Simulation summary

MACE-MPA-0 (machine-learned potential) predicts that the Ba-Rh-Sn compound BaRh2Sn (P6_3/mmc) has a relative energy E_rel (reference: R-3m structure) of 5.06 meV/atom.